Computed values

Within PET-OMat-S (machine-learned potential), orthorhombic PdGe₃ (#59) (remark: doubtful: it relaxed to a cell whose proportions differ from the given one's by over 8%) is found to have a formation energy of -0.04 eV/atom.
Within DFT-r2SCAN, monoclinic iron(II) pyrophosphate (#14) is found to have a lattice constant a of 4.497 Å, a lattice constant b of 9.897 Å, a lattice constant c of 5.471 Å, a density of 3.927 g/cm³, a mean distance to the nearest neighbour of 1.610 Å and a β of the conventional cell of 97.27 °.
rhombohedral IrBa₄S₆ (#167) was studied in MACE-MPA-0 (machine-learned potential), where its volume equals 28.0 Å³/atom.
Cd3Zn3Se5Te (P3m1) (+0.8% biaxial strain in the (0001) plane) was studied in DFT-r2SCAN (remark: doubtful: two programs disagree under PBEsol), where its hole mass (harmonic mean over directions) equals 0.314 m_e.